C10H8N4O14SYb2 in C2/c by r²SCAN+rVV10 => nearest neighbours (O–H) 0.97 Å, nearest neighbours (N–H) 1.02 Å, nearest neighbours (C–H) 1.08 Å, nearest neighbours (C–O) 1.25 Å, nearest neighbours (C–N) 1.32 Å, nearest neighbours (O–S) 1.48 Å
KZn2Ge2 in I4/mmm, #139 by DFT (r2SCAN) => nearest neighbours (Ge–Ge) 2.54 Å, nearest neighbours (Zn–Ge) 2.60 Å, nearest neighbours (K–Ge) 3.34 Å
La2Ni2Ga3 in C2/m by DFT (r2SCAN) => nearest neighbours (Ni–Ga) 2.44 Å, nearest neighbours (La–Ni) 2.99 Å
Pd8As2Se in C2/m, #12 by DFT (r2SCAN) => nearest neighbours (Pd–As) 2.42 Å, nearest neighbours (Pd–Se) 2.61 Å
Hf4Ru3Rh in Pmmm, #47 by DFT (r2SCAN) => nearest neighbours (Hf–Ru) 2.79 Å, nearest neighbours (Hf–Rh) 2.80 Å
ZrNbZn4 in F-43m, #216 by DFT (r2SCAN) => nearest neighbours (Zn–Zn) 2.54 Å, nearest neighbours (Nb–Zn) 2.99 Å, nearest neighbours (Zr–Zn) 2.99 Å
Y6Au2C in P21/c, #14 by DFT (r2SCAN) => nearest neighbours (Y–C) 2.45 Å, nearest neighbours (Y–Au) 2.91 Å
ScZrCSe in P63mc, #186 by DFT (r2SCAN) => nearest neighbours (Zr–C) 2.34 Å, nearest neighbours (Sc–C) 2.37 Å, nearest neighbours (Sc–Se) 2.76 Å
Mn2Pd7Cu2 in Imm2, #44 by DFT (r2SCAN) => nearest neighbours (Mn–Pd) 2.54 Å, nearest neighbours (Pd–Cu) 2.54 Å
RbInBr2 in Pmmn, #59 by r²SCAN+rVV10 => nearest neighbours (In–Br) 3.28 Å, nearest neighbours (Rb–Br) 3.35 Å
GdIrI6 in C2, #5 by r²SCAN+rVV10 => nearest neighbours (Ir–I) 2.70 Å, nearest neighbours (Gd–I) 3.02 Å
Sr2Ag3InGe4 in P-4m2 by DFT (r2SCAN) => nearest neighbours (Ag–Ge) 2.57 Å, nearest neighbours (In–Ge) 2.76 Å, nearest neighbours (Sr–Ag) 3.35 Å
Ti8CuAg3 in P4/mmm, #123 by DFT (r2SCAN) => nearest neighbours (Ti–Cu) 2.69 Å, nearest neighbours (Ti–Ti) 2.79 Å, nearest neighbours (Ti–Ag) 2.91 Å
ZnCm2TiO6 in P21/c, #14 by DFT (r2SCAN) => nearest neighbours (Ti–O) 1.96 Å, nearest neighbours (Zn–O) 2.09 Å, nearest neighbours (Cm–O) 2.32 Å
SrGa4 in I4/mmm, #139 by DFT (r2SCAN) => nearest neighbours (Ga–Ga) 2.51 Å, nearest neighbours (Sr–Ga) 3.37 Å
NaB12CP in Ima2, #46 by DFT (r2SCAN) => nearest neighbours (B–C) 1.67 Å, nearest neighbours (B–B) 1.71 Å, nearest neighbours (C–P) 1.88 Å, nearest neighbours (Na–B) 2.58 Å
Zr4SbAs2P in P-6m2, #187 by DFT (r2SCAN) => nearest neighbours (Zr–As) 2.67 Å, nearest neighbours (Zr–P) 2.76 Å, nearest neighbours (Zr–Sb) 2.95 Å
Li3FeV(PO4)2(OH)2 in P1 by r²SCAN+U => nearest neighbours (H–O) 0.97 Å, nearest neighbours (P–O) 1.51 Å, nearest neighbours (Li–O) 1.95 Å, nearest neighbours (V–O) 1.95 Å, nearest neighbours (Fe–O) 2.09 Å
Ca3Pt7Au2 in R-3m by DFT (r2SCAN) => nearest neighbours (Pt–Pt) 2.67 Å, nearest neighbours (Pt–Au) 2.77 Å, nearest neighbours (Ca–Pt) 3.08 Å, nearest neighbours (Ca–Au) 3.12 Å
Y3Ti3O8Se2 in P21/m, #11 by r²SCAN+U => nearest neighbours (Ti–O) 1.80 Å, nearest neighbours (Y–O) 2.24 Å, nearest neighbours (Y–Se) 2.93 Å
FeIn2SbO7 in Imma, #74 by r²SCAN+U => nearest neighbours (Sb–O) 1.95 Å, nearest neighbours (Fe–O) 2.01 Å, nearest neighbours (In–O) 2.13 Å
TiRhPtGa in I-4m2, #119 by DFT (r2SCAN) => nearest neighbours (Rh–Ga) 2.70 Å, nearest neighbours (Ti–Pt) 2.70 Å, nearest neighbours (Ti–Rh) 2.70 Å
Y6RhP2S3 in C2/m, #12 by DFT (r2SCAN) => nearest neighbours (Y–Rh) 2.74 Å, nearest neighbours (Y–P) 2.77 Å, nearest neighbours (Y–S) 2.82 Å
NaPbAuS2 in P2/c, #13 by r²SCAN+rVV10 => nearest neighbours (Au–S) 2.30 Å, nearest neighbours (Pb–S) 2.82 Å, nearest neighbours (Na–S) 2.88 Å